Simulation summary

At the WC level, SrAgZnSi2 (I-4m2) shows a heat of formation of -0.36 eV per atom.

At the DFT-LDA level, CaHfNb2B8 (Immm) (remark: doubtful: it includes the strain energy of another functional's geometry) shows a heat of formation of -0.77 eV per atom.

At the rev-vdW-DF2 level, Ba2GaSi3 (Pmm2) (remark: doubtful: it includes the strain energy of another functional's geometry) shows a heat of formation of -0.45 eV per atom.

At the DFT (PBEsol) level, Na2SrCdCl6 (Fm-3m) shows a heat of formation of -1.65 eV per atom.

At the PET-OMat-S+D3(BJ) (machine-learned potential) level, HfZrSnSe6 (P312) shows a heat of formation of -0.96 eV per atom.

At the DFT-LDA level, RbAuS (Cmcm) shows a heat of formation of -0.79 eV per atom.

At the HSE06 hybrid DFT level, K2Pb2S3 (C2/m) shows a heat of formation of -0.83 eV per atom.

According to SCAN+rVV10, CdInPTe (R3m) has a heat of formation of -0.31 eV per atom.